Sc<sub>5</sub>SnS<sub>4</sub> [I4/m]
functional: r2SCAN
V/N: 19 Å^3/atom

neptunium triiodide [P6<sub>3</sub>/m]
functional: HSE06+SOC
remark: not the ground state
calculated band gap: 2.3 eV

PbSnZn2S4 [R3m]
functional: mBEEF
remark: doubtful: it includes the strain energy of another functional's geometry
formation energy from the elements: -0.4 eV/atom

LiTiRhSn [F-43m]
functional: PBEsol
isotropic shear modulus μ (Hill approximation): 66.26 GPa
E<sub>VRH</sub>: 171.6 GPa
single-crystal elastic constant C11: 195.2 GPa
single-crystal elastic constant C12: 112.0 GPa
single-crystal elastic constant C44: 90.47 GPa

NiAgAl<sub>2</sub> [Imm2]
functional: PBEsol+DMFT
largest paramagnetic-state d-shell local moment at long times: 0.061 μB
largest instantaneous d-shell magnetic moment: 0.948 μB
quasiparticle mass enhancement: 1.157

Nb<sub>3</sub>Co<sub>2</sub>Al<sub>3</sub> [P-62m]
functional: HSE06
V/N: 15 Å^3/atom

Ga3AlBSb5 [R3m], +2% biaxial strain in the (0001) plane
functional: PET-OMat-S (machine-learned potential)
V/N: 29 Å^3/atom

PdGe3 [Pmmn]
functional: PET-OMat-S (machine-learned potential)
remark: doubtful: it relaxed to a cell whose proportions differ from the given one's by over 8%
formation energy from the elements: 0.0 eV/atom